Q: What does DFT-r2SCAN give for Be₁₂Pt (space group I4/mmm)?
A: The interband part of Im ε(ω) at a photon energy of 3 eV is 17 and the interband part of Im ε(ω) at a photon energy of 5 eV is 11.

Task: estimate the r2SCAN+rVV10 result for PuNiCsS₃ (space group Cmcm).
Answer: site-resolved magnetic moment (Ni) -1.02 Bohr magnetons and site-resolved magnetic moment (Pu) 4.20 Bohr magnetons

Task: estimate the DFT-r2SCAN result for MgGaGe (space group R-3m).
Answer: real part of the dielectric constant at a wavelength of 633 nm 5.8 and imaginary part of the dielectric function at 633 nm 29

Q: What does DFT-r2SCAN give for Pt₃ScLa₂Si₄ (space group P4̄m2)?
A: The avg. Im ε_inter for λ from 800 to 2500 nm is 23.

Q: What does DFT-r2SCAN give for Y₆O₅F₈ (space group P2₁2₁2)?
A: The number of electrons in occupied 4d states per Y atom is 1.1, the barycentre of the filled part of the Y 4d band referenced to the valence band edge E_v is -2.98 eV, the number of electrons in occupied 2p states per O atom is 4.9, the barycentre of the filled part of the O 2p band referenced to the valence band edge E_v is -1.42 eV, the number of electrons in occupied 2p states per F atom is 5.6 and the barycentre of the filled part of the F 2p band referenced to the valence band edge E_v is -4.13 eV.

Task: estimate the DFT-r2SCAN result for Pd₃SrSi (space group P4/nmm).
Answer: ΔH_f -0.7 eV/atom

Task: estimate the r2SCAN+rVV10 result for ZnKSb (space group P6₃/mmc).
Answer: m_h (∥ ab) 0.23 m_0 and hole effective mass along the c axis 3.7 m_0

Task: estimate the DFT-r2SCAN result for RhNiTiMg (space group F4̄3m).
Answer: site-resolved magnetic moment (Ti) 0.05 Bohr magnetons, site-resolved magnetic moment (Ni) 0.29 Bohr magnetons and site-resolved magnetic moment (Rh) 0.08 Bohr magnetons

Q: What does DFT-r2SCAN give for PdPt5Zn6 (space group P2/m)?
A: The DOS at E_F with SOC is 0.19 per eV per atom.

Q: What does DFT-HSE06 give for ordered Na₁.₅Li₀.₅US₃ (space group C2/m)?
A: The computed smallest direct gap is 2.35 eV.

Task: estimate the DFT-r2SCAN result for Sc6Cu5Ge (space group Immm).
Answer: avg. Im ε_inter for λ from 800 to 2500 nm 22

Q: What does DFT-r2SCAN give for RhY₂Si₃ (space group P6₃/mmc)?
A: The bare Drude plasma energy is 2.86 eV, the lowest bulk plasmon energy is 16.16 eV, the solar absorptance α_s (opaque) is 49 %, the daylight transmittance of a 10 nm film is 26 %, the width of the hyperbolic region is 0.00 eV and the avg. Im ε_inter for λ from 800 to 2500 nm is 24.

Q: What does DFT-r2SCAN give for Mg₄Sb₂O₉ (space group P3̄c1)?
A: The elastic stiffness constant C11 is 290 GPa, the elastic stiffness constant C12 is 109 GPa, the elastic stiffness constant C13 is 80.8 GPa, the elastic stiffness constant C33 is 284 GPa, the elastic stiffness constant C44 is 86.5 GPa and the elastic stiffness constant C14 is 10.4 GPa.

Q: What does DFT-r2SCAN give for Al₂NbTi (space group I4̄m2)?
A: The d_NN(Nb–Al) is 2.74 Å and the d_NN(Ti–Al) is 2.74 Å.

Q: What does DFT-r2SCAN give for Ga₃RhCo₂Hf₃ (space group P6̄2m)?
A: The antiferromagnetic transition temperature is 307 K, the magnetic transition temperature (MFA) is 435 K, the θ_CW is 167 K, the bandwidth of spin-wave excitations is 523 meV, the maximum magnon velocity is 130 km/s and the magnon velocity (minimum) is 62 km/s.

Task: estimate the r2SCAN+rVV10 result for NpRbCsS₃ (space group C2/c).
Answer: energy above hull (E_hull) 96 meV atom⁻¹, cohesive energy of the solid 4.25 eV/atom, theoretical density 4.31 g/cm3 and E_form (SOC) -1.622 eV/atom